DFT results

1. Pd, film, in (111) orientation,, ca. 11 Å thick, outermost palladium exchanged for gold: DFT (PBEsol) mean nearest-neighbor separation 2.745 angstrom, thickness t measured between outermost atomic centres 9.221 angstrom, nearest-neighbour distance from a substitution site to the rest of the slab 2.849 angstrom
2. trigonal WMoN₂ (tungsten molybdenum nitride) [P3m1], (112̄0) face, thickness t = 8.7 Å: DFT (PBEsol) mean nearest-neighbor separation 1.979 angstrom, z_max − z_min of the slab's atomic positions 7.583 angstrom, shortest nearest-neighbor distance 1.920 angstrom
3. hexagonal Mo-Pb compound MoPb₂(0001) surface [P6₂22], thickness t = 12.6 Å: DFT (PBEsol) mean nearest-neighbor separation 2.851 angstrom, z_max − z_min of the slab's atomic positions 10.52 angstrom, shortest nearest-neighbor distance 2.702 angstrom
4. orthorhombic CuS (copper sulfide) [Cmcm], (001) face, thickness t = 13.2 Å: DFT-LDA mean nearest-neighbor separation 2.167 angstrom, z_max − z_min of the slab's atomic positions 10.55 angstrom, shortest nearest-neighbor distance 2.127 angstrom
5. monoclinic KAgSiO₃(001) surface [C2/c], thickness t = 7.5 Å: DFT (PBEsol) mean nearest-neighbor separation 1.871 angstrom, z_max − z_min of the slab's atomic positions 6.511 angstrom, shortest nearest-neighbor distance 1.581 angstrom
6. tetragonal HfZrTi₂N₄ (hafnium zirconium titanium nitride) [I4/mmm], (100) face, thickness t = 6.6 Å: DFT (PBEsol) mean nearest-neighbor separation 2.118 angstrom, z_max − z_min of the slab's atomic positions 4.591 angstrom, shortest nearest-neighbor distance 1.993 angstrom
7. monoclinic CoNiSi₄ (cobalt nickel silicide) [C2/m], (001) face, thickness t = 12.9 Å: DFT (PBEsol) mean nearest-neighbor separation 2.287 angstrom, z_max − z_min of the slab's atomic positions 11.89 angstrom, shortest nearest-neighbor distance 2.248 angstrom
8. hawleyite (CdS), (110) face, thickness t = 12.5 Å: DFT (PBEsol) mean nearest-neighbor separation 2.485 angstrom, z_max − z_min of the slab's atomic positions 10.66 angstrom, shortest nearest-neighbor distance 2.453 angstrom
9. hexagonal ScAl₂P₃ (scandium aluminum phosphide) [P6̄m2], (112̄0) face, thickness t = 3.6 Å: DFT (PBEsol) mean nearest-neighbor separation 2.402 angstrom, z_max − z_min of the slab's atomic positions 2.648 angstrom, shortest nearest-neighbor distance 2.363 angstrom
10. B20 RhGe(001) surface [P2₁3], thickness t = 7.3 Å: DFT (PBEsol) mean nearest-neighbor separation 2.478 angstrom, z_max − z_min of the slab's atomic positions 5.520 angstrom, shortest nearest-neighbor distance 2.450 angstrom
11. orthorhombic W-Al compound WAl₂(100) surface [Cmmm], thickness t = 7.3 Å: DFT-LDA mean nearest-neighbor separation 2.631 angstrom, z_max − z_min of the slab's atomic positions 6.064 angstrom, shortest nearest-neighbor distance 2.516 angstrom
12. wurtzite AlP(112̄0) surface, thickness t = 9.7 Å: r2SCAN meta-GGA mean nearest-neighbor separation 2.330 angstrom, z_max − z_min of the slab's atomic positions 8.015 angstrom, shortest nearest-neighbor distance 2.288 angstrom
13. MnP-type CrP(001) surface [Pnma], thickness t = 5.9 Å: DFT (PBE) mean nearest-neighbor separation 2.293 angstrom, z_max − z_min of the slab's atomic positions 5.316 angstrom, shortest nearest-neighbor distance 2.259 angstrom
14. trigonal In₆PN₅(101̄0) surface [P31m], thickness t = 16.4 Å: DFT (PBEsol) mean nearest-neighbor separation 2.162 angstrom, z_max − z_min of the slab's atomic positions 14.78 angstrom, shortest nearest-neighbor distance 2.050 angstrom
15. monoclinic AgGaBr₄ (silver gallium bromide) [C2/m], ultrathin sheet, 1-layer slab: PBE+D3(BJ) mean nearest-neighbor separation 2.597 angstrom, thickness t measured between outermost atomic centres 3.029 angstrom, cell length a 3.821 angstrom, b lattice parameter 6.941 angstrom
16. D019 Ti₃Sn(0001) surface [P6₃/mmc], thickness t = 9.4 Å: DFT (PBEsol) mean nearest-neighbor separation 2.777 angstrom, z_max − z_min of the slab's atomic positions 7.597 angstrom, shortest nearest-neighbor distance 2.738 angstrom
17. Sc2AlN3 [P-3m1], (10-10) surface, 5.4 Å film: DFT (PBE) mean nearest-neighbor separation 1.946 angstrom, z_max − z_min of the slab's atomic positions 4.757 angstrom, shortest nearest-neighbor distance 1.826 angstrom
18. cubic Ni-Ag compound NiAg₃(111) surface [Pm3̄m], thickness t = 9.2 Å: DFT (PBE) mean nearest-neighbor separation 2.747 angstrom, z_max − z_min of the slab's atomic positions 6.987 angstrom, shortest nearest-neighbor distance 2.690 angstrom
19. trigonal Al₂NP(112̄0) surface [P3m1], thickness t = 5.2 Å: r2SCAN meta-GGA mean nearest-neighbor separation 1.958 angstrom, z_max − z_min of the slab's atomic positions 4.299 angstrom, shortest nearest-neighbor distance 1.798 angstrom
20. trigonal Ru-Co-Ni compound RuCo₃Ni₂(112̄0) surface [P3m1], thickness t = 7.6 Å: DFT (PBEsol) mean nearest-neighbor separation 2.381 angstrom, z_max − z_min of the slab's atomic positions 6.455 angstrom, shortest nearest-neighbor distance 2.344 angstrom
21. petříčekite (CuSe₂), (010) face, thickness t = 9.2 Å: DFT (PBEsol) mean nearest-neighbor separation 2.414 angstrom, z_max − z_min of the slab's atomic positions 7.687 angstrom, shortest nearest-neighbor distance 2.392 angstrom
22. Hf₂ZrSeS₅, ultrathin sheet: DFT (PBEsol) mean nearest-neighbor separation 2.539 angstrom, thickness t measured between outermost atomic centres 3.088 angstrom, cell length a 3.626 angstrom, b lattice parameter 18.82 angstrom, average bond length from Se to its 3 closest atoms 2.661 angstrom, average bond length from S to its 3 closest atoms 2.535 angstrom
23. tetragonal CeNi₂Ge₂ (cerium nickel germanide) [I4/mmm], (100) face, thickness t = 4.1 Å: DFT (PBEsol) mean nearest-neighbor separation 2.385 angstrom, z_max − z_min of the slab's atomic positions 2.658 angstrom, shortest nearest-neighbor distance 2.324 angstrom
24. trigonal PdCo₂Si₆ (palladium cobalt silicide) [P3̄m1], (101̄1) face, thickness t = 9.3 Å: DFT-LDA mean nearest-neighbor separation 2.281 angstrom, z_max − z_min of the slab's atomic positions 7.846 angstrom, shortest nearest-neighbor distance 2.211 angstrom
25. B11 TiAg(100) surface [P4/nmm], thickness t = 7.2 Å: DFT (PBEsol) mean nearest-neighbor separation 2.738 angstrom, z_max − z_min of the slab's atomic positions 5.750 angstrom, shortest nearest-neighbor distance 2.616 angstrom
26. AlB2-type ScB2 [P6/mmm], (10-11) surface, 10.7 Å film: DFT (PBEsol) mean nearest-neighbor separation 1.982 angstrom, z_max − z_min of the slab's atomic positions 8.816 angstrom, shortest nearest-neighbor distance 1.729 angstrom
27. orthorhombic Si₂P₂O(010) surface [Cmc2₁], thickness t = 9.5 Å: DFT (PBE) mean nearest-neighbor separation 1.880 angstrom, z_max − z_min of the slab's atomic positions 7.957 angstrom, shortest nearest-neighbor distance 1.667 angstrom
28. monoclinic Bi₂Sb₂SeTe₅ [Pm], ultrathin sheet, 1-layer slab: PBE+D3(BJ) mean nearest-neighbor separation 2.975 angstrom, thickness t measured between outermost atomic centres 7.546 angstrom, cell length a 4.255 angstrom, b lattice parameter 7.386 angstrom
29. trigonal LaYO₃ (lanthanum yttrium oxide) [P3m1], (112̄0) face, thickness t = 5.7 Å: DFT (PBEsol) mean nearest-neighbor separation 2.198 angstrom, z_max − z_min of the slab's atomic positions 4.403 angstrom, shortest nearest-neighbor distance 2.060 angstrom
30. rhombohedral TiNbC₂ (titanium niobium carbide) [R3̄m], (101̄0) face, thickness t = 4.5 Å: DFT (PBEsol) mean nearest-neighbor separation 2.024 angstrom, z_max − z_min of the slab's atomic positions 3.396 angstrom, shortest nearest-neighbor distance 1.999 angstrom
31. monoclinic Ni₂GeSi(001) surface [P2₁/m], thickness t = 11.5 Å: DFT (PBE) mean nearest-neighbor separation 2.312 angstrom, z_max − z_min of the slab's atomic positions 10.45 angstrom, shortest nearest-neighbor distance 2.270 angstrom
32. 4H-Ag [P63/mmc], (0001) surface, 16.3 Å film: DFT (PBEsol) mean nearest-neighbor separation 2.860 angstrom, z_max − z_min of the slab's atomic positions 13.99 angstrom, shortest nearest-neighbor distance 2.858 angstrom